We ran GGA-PBEsol on the (010) surface of AgGaO2 (Pna21) (3.5 Å film) and found that its ionisation energy is 6.26 eV.

We ran r²SCAN+rVV10 on Mn3P (001) (Cmcm, orthorhombic) (film 5.2 angstroms in thickness) (remark: not the ground state) and found that its net magnetic moment μ is 2.83 μ_B/atom.

We ran GGA-PBEsol on ruthenium at the rhodium position in CuNiRhTa (I-4m2, tetragonal) (doped with 12.5% ruthenium) and found that its density of electronic states g(E) within roughly 0.4 eV on either side of the Fermi level is 0.488 states/eV per atom.

When IrHfGe (P63mc, hexagonal) is calculated with GGA-PBEsol, the density of electronic states g(E) within roughly 0.2 eV on either side of the Fermi level is 0.612 states/eV per atom, the G_Hill is 53.71 GPa, the Young's modulus E in the Hill approximation is 146.3 GPa, the elastic constant C11 is 284.9 GPa, the elastic constant C12 is 204.3 GPa and the elastic constant C13 is 118.5 GPa.